Task: estimate the r2SCAN meta-GGA result for aluminum replacing germanium in SrLaAuGe (space group F$\bar{4}$3m) (substitution level 1/8).
Answer: lattice parameter a 7.596 Å, average bond length at the dopant site (8 nearest neighbors) 3.361 Å and relative change in mean atomic volume 0.486 %

Q: What does DFT (PBEsol) give for a neutral Ag vacancy (site 1 of 2) in Ba5Ag2Sn (space group Fmmm) (32-atom cell, from the pure elements)?
A: The formation energy is 0.83 eV.